DFT results

compound & space group & case & method & result \\
\hline
Ga$_{6}$AgIr & P$\bar{6}$m2, No. 187 & under an applied pressure of 2 GPa & DFT-PBEsol & volumetric strain -2.101 % \\
Sn$_{2}$Ag$_{2}$Ni$_{3}$Pd & Pm, No. 6 & biaxial ε$_{∥}$ = +0.75%, (010) plane & DFT-PBE & longest Pd bond length in the first coordination shell 3.181 angstrom; out-of-plane strain ε$_{⊥}$ for the (010) orientation -0.786 % \\
Pb5SSe2Te2 & R3m & -1.2% biaxial strain in the (0001) plane & PET-OMat-S (machine-learned potential) & strain energy per atom 1.569 meV atom⁻¹; mean in-plane stress σ$_{∥}$ (positive = tensile) -0.661 GPa \\
Sn$_{3}$In$_{2}$Ag$_{2}$Au$_{3}$ & Pm, No. 6 & under an applied pressure of 6 GPa & DFT-r2SCAN & a 5.697 angstrom; b-axis length 3.938 angstrom; lattice parameter c 9.875 angstrom; theoretical density 10.96 g cm⁻³; mean NN distance 2.806 angstrom; shortest Sn–neighbor distance in the first coordination shell 2.739 angstrom \\
NbTiC$_{2}$ & P4/mmm, No. 123 & under an applied pressure of 1.5 GPa & MACE-MPA-0 (machine-learned potential) & V/N 11 Å³ per atom \\
InAg & P3m1, No. 156 & biaxial ε$_{∥}$ = +2.4%, (0001) plane & DFT-r2SCAN & strain energy per atom 4.948 meV atom⁻¹; mean in-plane stress σ$_{∥}$ (positive = tensile) 1.531 GPa \\
AuCu3-type Bi$_{3}$La & - & - & TPSS & V/N 31 Å³ per atom \\
In2BN3 & P3m1 & - & B3LYP & calculated E$_{g}$^dir 1.677 eV \\